Calculated properties

| compound | space group | system | method | remark | result |
|---|---|---|---|---|---|
| Co2CaSiP | I4mm | - | PBEsol+DMFT | - | max. long-lived d moment (PM state) 0.174 μB; largest unscreened (instantaneous) d-shell local moment 1.360 μB |
| Ru2TaZrBa4O12 | R-3m | - | r2SCAN | - | ΔH_f -2.74 eV atom⁻¹ |
| Pd-Al compound PdAl | - | film with its surfaces parallel to the (110) planes, about 10 Å thick, with indium in place of the outermost aluminum | PBEsol | doubtful | D(E) averaged from about 0.2 eV below to about 0.2 eV above E_F 0.426 states/eV per atom |
| Hf-Mn-Rh compound Hf4MnRh3 | P4/mmm | Ni replacing Rh (Ni_Rh) (next to 8 Hf and 6 Rh), 1/12 substitution | PBEsol | - | cell parameter a 3.197 Å; c 12.78 Å; average distance from the impurity site to the 14 nearest atoms 2.950 Å; relative change in mean atomic volume -0.541 % |